First-principles data

- reaction Cu(acac)2* → Cu(acac)* + acac* on Al-terminated θ-CuAl2(001) precovered with 1.1 acac per nm², 1.83 nm² cell, acac: acetylacetonate: RPBE//rev-vdW-DF2 (remark: it may split as it lands; the barrier may be far too high, as the path may not begin at the reactant's lowest pose; the surface itself rearranges) reaction barrier measured from the adsorbed reactant 0.92 eV
- gas-phase dissociative ionization e⁻ + Zn(acac) → Zn + acac⁺ (rearranged) + 2 e⁻, acac: acetylacetonato: ωB97M-V//ωB97X-D3(BJ) (remark: not checked against measurements) E_th (thermochemical, 0 K) 9.91 eV
- SiO2(101) (α-cristobalite, 4.9 single silanols/nm²), band of the antisymmetric N-C stretch of CH3 bonded to N (mixed with the rock of CH3 bonded to N; skeletal bend at Si bonded to two C, N and O; one mode per cell) at the reacting site after the step O-H* + SiMe2(NMe2)2 → O-SiMe2(NMe2)* + HNMe2, 1.6 nm² surface cell: r²SCAN+rVV10 (remark: not checked against measurements; the product may have lower forms) integrated IR absorption intensity per cell, polarised along the surface normal 1.8 km/mol
- gas-phase dissociative electron attachment e⁻ + AuCl(CNMe) → AuCl + CNMe⁻ (as loosely held pieces), CNMe: methyl isocyanide: r²SCAN-D4//ωB97X-D3(BJ) (remark: not checked against measurements) E_th (thermochemical, 0 K) 3.24 eV
- uncovered (110) surface of TiO2 in the rutile structure, reaction Ti(OCH3)4* + 4 H* (on O) → Ti vacancy holding 4 H + Ti(OCH3)4(g) at a top Ti atom (originally bonded to 5 O), 1.15 nm² supercell: HSE06-D3(BJ)//r²SCAN+rVV10 (remark: not checked against measurements; a state may be metastable; sensitive to the slab's thickness) desorption energy (E_des) of the etch product 3.33 eV
- reaction [Al(H2O)6]³⁺ + C4H4O4²⁻ ⇌ [Al(C4H4O4)(H2O)5]⁺ + H2O in aqueous solution, ligand, in any protonation state: succinate: PBE0-D3(BJ)/SMD//B3LYP-D4 with 12 explicit outer waters (remark: the same calculation in ωB97M-V/SMD missed its lab check; the method's mean absolute error on like measurements is 2.2 log units) log K for binding at 25 °C 6.8
- a-In-Zn-O (cation ratio In:Zn = 1:2), In atom (neighbours O at 2.07, 2.11, 2.12, 2.16 and 2.16 Å; nearest metal Zn at 2.99 Å; 2.58 Å from the defect) at interstitial H (charge +1; as a hydroxyl; nearest metals Zn at 2.5 Å, Zn at 2.6 Å, In at 2.6 Å, In at 2.6 Å and Zn at 2.8 Å): r²SCAN ΔSCF (remark: not checked against measurements; a learned potential made the glass; without the cell's charged background, about 0.2 eV higher per unit of positive charge) In 3d core-level binding energy shift relative to the In average in the defect-free film 0.05 eV
- added Ru atom in a-Zn2SiO4, q = +4 e, Fermi level in mid-gap, arithmetic mean over the global-minimum sites of the cells: r²SCAN (remark: not checked against measurements; a learned potential made the glass) formation energy in the Ru-rich limit (bulk Ru reference) 3.35 eV, solution energy (atomic Ru reference) -2.92 eV
- YRuB2 (space group Pnma), r2SCAN structure, axes b < a < c: r²SCAN + spin-orbit coupling + Boltzmann transport with a constant relaxation time (remark: the same calculation in r2SCAN missed its lab check on Hall coefficients for a constant mean free path) ordinary R_H at 295 K (H ∥ a, low-field limit, negative if electron-like) 7.82 ×10⁻¹⁰ m³/C, low-field Hall coefficient R_0 for H ∥ b at T = 295 K 8.47 ×10⁻¹⁰ m³/C, ordinary part of the weak-field Hall coefficient at 295 K for H//c (R_H < 0 if electron-like) 4.97 ×10⁻¹⁰ m³/C, ordinary ⟨R_H⟩ (295 K, B → 0, orientation average) 7.08 ×10⁻¹⁰ m³/C
- Ni2ZrSn (space group Fm-3m), r²SCAN geometry: LAK ρ₀λ product (constant mean free path approximation) 14.2 ×10⁻¹⁶ Ω m²
- ZnInGaO4 (space group R3m), W_Zn center, orientationally averaged, ordered configuration, 1×10²⁰ cm⁻³ defects in the +4 charge state, without scattering by free carriers: PBEsol (partly with r²SCAN force constants) + T-matrix and Boltzmann transport (remark: the same calculation in r2SCAN missed its lab check on dopants that give free carriers; the defect's scattering is probably a little low; the real, disordered material conducts heat much less well) κ_L at 200 K 21.2 W/(m·K), κ_L at 400 K 10.9 W/(m·K), κ_L at 600 K 7.54 W/(m·K)
- 2H-MoTe2 (space group P63/mmc), Hf on Mo's site: r²SCAN+rVV10 Bader charge of the Hf atom in charge state -1 1.62 e, Bader charge of the Hf atom in charge state -2 1.59 e
- amorphous In-Ga oxide (In:Ga = 1:2), O atom (bonded to 2 In and 1 Ga; to 1 In and 2 Ga without the defect; 2.31 Å from the defect) at interstitial H (charge -1; as a hydroxyl; nearest metals Ga at 2.5 Å, In at 2.6 Å, Ga at 2.6 Å, In at 2.8 Å and Ga at 2.9 Å): r²SCAN (remark: such values missed their lab check; a learned potential made the glass; metals trap two of the electrons, and in HSE06 such forms are almost never as stable as charge +1; includes a lasting rearrangement of the glass) ¹⁷O NMR quadrupolar coupling parameter C_Q 6.58 MHz, electric-field-gradient (EFG) asymmetry η 0.37
- β-Si3N4(0001) with 6.0 NH2 and 6.0 NH per nm², band of the N-H stretch of NH bonded to two Si (the lower in wavenumber of 2 such; one mode per cell) at the reacting site after the step N-H* + Hf(OMe)4 → N-Hf(OMe)3* + MeOH, 1.5 nm² cell: GGA-PBEsol (remark: the product may have lower forms) average length of the stretching bonds 1.028 Å
- one Bi atom on free-standing monolayer 1H-MoTe2 with two Te vacancies, one in each face and as close as they can be, where it lands: r²SCAN+rVV10 Bader partial charge of bismuth 0.06 e, m_Hirshfeld(Bi) 0.18 Bohr magnetons, total spin moment M_tot 1 Bohr magnetons, minimum Bi–Mo separation 2.83 Å
- CH3Br* → CH3* + Br* on C49 TiSi2(021) (Si-terminated, a < c < b setting): harmonic transition-state theory on RPBE//rev-vdW-DF2 (remark: the reactant is unbound in this method, so this means little) log10(k_f/s⁻¹) at 200 °C 6.9, log10(k_f/s⁻¹) at 300 °C 8.0, log10(k_f/s⁻¹) at 400 °C 8.8
- amorphous phase of In-Ga-Zn-O with 4:1:1 cation stoichiometry, In atom (bonded to 5 O at 2.13 to 2.17 Å), pristine, quenched model 1: r²SCAN with semicore states (remark: such values missed their lab check, which had only other elements; a learned potential made the glass) quadrupole coupling constant C_Q of ¹¹⁵In 243 MHz
- the second transition state in the aqueous cleavage of the Si-N bond of Si(NHSiH3)2(NH2)-NH2 (a cluster model of silicon nitride) by F⁻, 3 further explicit waters, etchant at 1 mol/L, associative path; at this point: H transfer: ωB97M-V/SMD//B3LYP-D4 WBI of the Si–N bond to the leaving group 0.55, IAO atomic charge at the Si centre 1.74 e, net atomic charge of the leaving N from IAO population analysis -0.91 e
- gaseous RhMe(CO)4, name: tetracarbonyl(methyl)rhodium: binary-encounter-Bethe (BEB) theory on Hartree-Fock orbitals with an ωB97M-V threshold (remark: not checked against measurements; Hartree-Fock's electronic state may differ from DFT's) ionization rate constant K_iz for Maxwellian electrons at T_e = 2 eV 4.8e-16 m³/s, ionization rate constant K_iz for Maxwellian electrons at T_e = 3 eV 3.3e-15 m³/s, ionization rate constant K_iz for Maxwellian electrons at T_e = 5 eV 2e-14 m³/s, ionization rate constant K_iz for Maxwellian electrons at T_e = 10 eV 1.1e-13 m³/s
- an isolated pair of neutral Ca and Co atoms, lowest electronic state found, positive if the Co end is positive: scalar-relativistic r²SCAN permanent dipole moment (PDM) at R = 0.5 Å -3.37 D, permanent dipole moment (PDM) at R = 0.6 Å 2.15 D, permanent dipole moment (PDM) at R = 0.7 Å -0.18 D, permanent dipole moment (PDM) at R = 0.8 Å -1.05 D, permanent dipole moment (PDM) at R = 0.9 Å -1.81 D, permanent dipole moment (PDM) at R = 1 Å -2.59 D
- (111) surface of iridium with 25% of its fcc hollows occupied by oxygen in a 2×2 superstructure, C atom (bonded to 3 H and C; 3.7 Å above the adsorbate-free surface's top heavy atom) of intact adsorbed Ru(EtCp)2, 0.98 nm⁻² coverage: r²SCAN on r²SCAN+rVV10 geometries (remark: partly dissociated, with a bond stretched by over 18%; the hole is probably overscreened in this small cell) Bader charge of C with the core hole (hole charge included) -1.10 e, increase in the adsorbate's Bader electron population with the core hole (an overestimate of the charge transfer) 0.43
- O vacancy in amorphous In–Ga–O with a cation ratio In:Ga of 1:5, site-averaged: r²SCAN (remark: a learned potential made the glass; not checked against measurements; the RPA puts such levels lower in energy) charge-state transition level (0/+2) under the CBM -0.03 eV, CTL (+2/0) depth from the CBM, including any downhill hop at each charge -0.28 eV, E_c − E_t(+2/0), both charges kept at one site 0.10 eV
- H-covered Ge(111) with one adatom bound to each topmost Ge, etch step (*Ge)2GeF2 + HF(g) + NH3(g) → (*Ge)GeF3 + *GeH + NH3(g) (HF breaking the Ge-Ge back bond, with NH3 as the proton's relay; once the site has reacted with 1 HF), cell area 1.25 nm²: rev-vdW-DF2//r²SCAN+rVV10 (remark: r2SCAN+rVV10 missed its lab check on barriers) activation energy from the adsorbed state 1.48 eV, energy of the transition state with respect to the infinitely separated reactants 0.40 eV, energy barrier for the back reaction from the adsorbed product complex 0.66 eV
- gas-phase reaction NbPhF4 → NbF4 + Ph: a collision-limit estimate on ωB97M-V//PBE0-D3(BJ) (remark: not checked against measurements) log10 of the upper-bound first-order rate constant (s⁻¹) in the high-pressure limit at 200 °C -10.1, log10 of the upper-bound first-order rate constant (s⁻¹) in the high-pressure limit at 300 °C -4.9, log10 of the upper-bound first-order rate constant (s⁻¹) in the high-pressure limit at 400 °C -1.3